According to PBE+D3(BJ), a free-standing 2D crystal of trigonal NbSSe (#156) (N = 3 layers) has a density of states within about 0.2 eV of the Fermi energy of 0.594 states/eV per atom.